Simulation summary

Compound, System, Theory, Result
gaseous WCl5(NCO), name: pentachloro(isocyanato)tungsten, ωB97M-V//ωB97X-D3(BJ), W 5d share of the extra electron's orbital in the relaxed anion 62 %; Cl 3p share of the extra electron's orbital in the relaxed anion 34 %; root-mean-square radius of the extra electron's orbital in the relaxed anion 1.8 Å
gaseous WO2S, name: dioxosulfidotungsten, ωB97M-V//ωB97X-D3(BJ), W 5d share of the extra electron's orbital in the relaxed anion 60 %; W 6s share of the extra electron's orbital in the relaxed anion 28 %; O 2p share of the extra electron's orbital in the relaxed anion 8 %; root-mean-square radius of the extra electron's orbital in the relaxed anion 1.5 Å
gaseous WH2Cl2, name: dichlorodihydridotungsten, ωB97M-V//ωB97X-D3(BJ), W 5d share of the extra electron's orbital in the relaxed anion 77 %; Cl 3p share of the extra electron's orbital in the relaxed anion 18 %; root-mean-square radius of the extra electron's orbital in the relaxed anion 1.6 Å
gaseous WBr6, name: tungsten hexabromide, ωB97M-V//ωB97X-D3(BJ), W 5d share of the extra electron's orbital in the relaxed anion 62 %; Br 4p share of the extra electron's orbital in the relaxed anion 36 %; root-mean-square radius of the extra electron's orbital in the relaxed anion 1.9 Å
gaseous WO2Cl, name: chlorodioxotungsten, ωB97M-V//ωB97X-D3(BJ), W 5d share of the extra electron's orbital in the relaxed anion 61 %; W 6s share of the extra electron's orbital in the relaxed anion 34 %; O 2p share of the extra electron's orbital in the relaxed anion 4 %; root-mean-square radius of the extra electron's orbital in the relaxed anion 1.6 Å
gaseous WF3Cl2, name: dichlorotrifluorotungsten, ωB97M-V//ωB97X-D3(BJ), W 5d share of the extra electron's orbital in the relaxed anion 67 %; Cl 3p share of the extra electron's orbital in the relaxed anion 18 %; F 2p share of the extra electron's orbital in the relaxed anion 10 %; share of the extra electron's orbital in the relaxed anion that lies outside the free atoms' occupied shells 4 %; root-mean-square radius of the extra electron's orbital in the relaxed anion 1.6 Å
gaseous WFCl3, name: trichlorofluorotungsten, ωB97M-V//ωB97X-D3(BJ), W 5d share of the extra electron's orbital in the relaxed anion 75 %; Cl 3p share of the extra electron's orbital in the relaxed anion 13 %; F 2p share of the extra electron's orbital in the relaxed anion 9 %; root-mean-square radius of the extra electron's orbital in the relaxed anion 1.5 Å
gaseous WO2Me2, name: dimethyldioxotungsten, ωB97M-V//ωB97X-D3(BJ), W 5d share of the extra electron's orbital in the relaxed anion 70 %; O 2p share of the extra electron's orbital in the relaxed anion 11 %; H 1s share of the extra electron's orbital in the relaxed anion 6 %; W 6s share of the extra electron's orbital in the relaxed anion 5 %; root-mean-square radius of the extra electron's orbital in the relaxed anion 1.6 Å
gaseous WO2Br2, name: dibromodioxotungsten, ωB97M-V//ωB97X-D3(BJ), W 5d share of the extra electron's orbital in the relaxed anion 60 %; Br 4p share of the extra electron's orbital in the relaxed anion 20 %; O 2p share of the extra electron's orbital in the relaxed anion 10 %; W 6s share of the extra electron's orbital in the relaxed anion 5 %; share of the extra electron's orbital in the relaxed anion that lies outside the free atoms' occupied shells 4 %; root-mean-square radius of the extra electron's orbital in the relaxed anion 1.8 Å
gaseous WH2F4, name: tetrafluorodihydridotungsten, ωB97M-V//ωB97X-D3(BJ), W 5d share of the extra electron's orbital in the relaxed anion 77 %; F 2p share of the extra electron's orbital in the relaxed anion 18 %; share of the extra electron's orbital in the relaxed anion that lies outside the free atoms' occupied shells 4 %; root-mean-square radius of the extra electron's orbital in the relaxed anion 1.3 Å